r²SCAN+rVV10 predicts that AlB2-type ThNi$_2$(10-11) grown on D0a Cu$_3$Al(021) has a work of separation (WoS) of 2.97 J/m^2, a shortest film–substrate distance of 2.40 Å and a contact potential difference Φ(ThNi$_2$) − Φ(Cu$_3$Al) of -1.29 eV.

r²SCAN+rVV10 gives R-3m PdCoO2(0001) on Fm-3m CaF2(111) (remark: this method failed a lab check: work of separation) a work of separation (WoS) of 0.91 J/m^2.